First-principles data

At the HSE level, the Li–Sn complex (Li_i–Sn_Si) in α-quartz silica in P3221, trigonal (spin-1/2 center with charge 0 and roughly C1 symmetry) shows a net spin magnetization summed over all Li sites of 0.00 electrons, a net spin magnetization summed over all O sites of 0.52 electrons, a net spin magnetization summed over all Si sites of 0.01 electrons and a net spin magnetization summed over all Sn sites of 0.47 electrons.